RPBE//rev-vdW-DF2 run on reaction Mo(EtCp)* → Mo(cyclo[C(CH2CH2)CHCHCHCH])* + H* on Mo(110) finished: Ea from the adsorbed reactant = 0.88 eV
harmonic transition-state theory on r2SCAN+rVV10//rev-vdW-DF2 run on CCHCHCC(CHC)CHO(a) → CCHCCHO(a) + CCHCHC(a) on the ruthenium (101̄5) surface (remark: the same calculation in rev-vdW-DF2 missed its lab check on barriers) finished: log10 of the forward rate coefficient in s⁻¹ at 200 °C = 7.6, log10 of the forward rate coefficient in s⁻¹ at 300 °C = 8.6, log10 of the forward rate coefficient in s⁻¹ at 400 °C = 9.3, log10 of the reverse reaction rate per site in s⁻¹ at unit coverages and 300 °C = 1.2